Calculations on a L12 AgCu3(111) slab (8.6-Å-thick slab) with rev-vdW-DF2 yield a WF of 4.93 eV.
Calculations on the (100) surface of HfZrAg (P4/nmm) (6.2 Å film) with HSE12 yield a WF of 3.36 eV.
Calculations on a ZrNbAlC(10-10) slab (P-3m1, #164) (8.3-Å-thick slab) with r2SCAN yield a WF of 3.92 eV.
With HSE12s, we obtain for a ZrV2Ga4(101) slab (I4/mmm, #139) (12.0-Å-thick slab) a WF of 4.62 eV.
Calculations on a (11-20) film of IrB (about 14 Å thick, with Ni for the outermost Ir) with vdW-DF2 yield a WF of 5.46 eV.
With r2SCAN, we obtain for the (100) surface of NpPd2Si2 (I4/mmm) (4.0 Å film) (remark: not the ground state) a WF of 4.25 eV.
Calculations on a VIr3(311) slab (Pm-3m, #221) (3.4-Å-thick slab) with r2SCAN yield a WF of 4.73 eV.
Calculations on a 2D slab of HfTaSe (P4/nmm, #129) (1L) with rVV10 yield a WF of 4.20 eV.
Calculations on a LaYNi4Sn2(11-20) slab (P-6m2, #187) (8.7-Å-thick slab) with vdW-DF yield a WF of 3.44 eV.
Calculations on a Ba2Sr3Pd(100) slab (Immm, #71) (8.8-Å-thick slab) with HSE06 yield a WF of 2.47 eV.
With BEEF-vdW, we obtain for a Pt2Au(110) slab (I4/mmm, #139) (7.9-Å-thick slab) a WF of 5.73 eV.
Calculations on a neutral At vacancy in a sheet of CdAt2 (36-atom cell) with TPSS (remark: doubtful) yield a WF of 3.66 eV.
Calculations on a slab cut parallel to the (110) plane of WRu2Si (thickness ≈ 8 Å, indices referred to the ordered cell) with HSE06 yield a WF of 4.75 eV.
With BEEF-vdW, we obtain for a Sc4RuZnGa2(10-10) slab (R-3m, #166) (4.0-Å-thick slab) a WF of 3.55 eV.
With SOGGA, we obtain for a slab cut parallel to the (100) plane of ordered Hf0.8Ti0.2C (approx. thickness: 7 Å, orientation: {310} (parent cubic basis), substitution: Si for outermost C) a WF of 3.83 eV.
With rev-vdW-DF2, we obtain for a V4SnC2Se(11-20) slab (P-6m2, #187) (6.2-Å-thick slab) a WF of 4.40 eV.
With BEEF-vdW, we obtain for a V_Ta (q = 0) center in a sheet of Ta3CSe3 (periodic cell with 28 atoms) (remark: doubtful) a WF of 5.18 eV.
Calculations on an Y2CoAl(110) slab (P4/mmm, #123) (4.8-Å-thick slab) with HSE06 (remark: doubtful) yield a WF of 2.95 eV.
With MS-PBEl, we obtain for a LaRhCuZn(11-20) slab (R3m, #160) (4.3-Å-thick slab) a WF of 3.68 eV.
Calculations on a Ta2Mo(001) slab (P4/nmm, #129) (9.8-Å-thick slab) with LDA yield a WF of 3.76 eV.
With HSE06, we obtain for the (11-20) surface of BaMg2Ag4Zn (R-3m) (4.6 Å film) a WF of 3.30 eV.
With HSE06, we obtain for a CaPdCuGa(11-20) slab (R3m, #160) (4.3-Å-thick slab) (remark: doubtful) a WF of 3.75 eV.
With r2SCAN, we obtain for a CePtIn(10-10) slab (P-62m, #189) (13.0-Å-thick slab) a WF of 3.01 eV.
Calculations on a Ti2NbGe2(100) slab (P4/mbm, #127) (13.6-Å-thick slab) with r²SCAN+D3(BJ) yield a WF of 4.16 eV.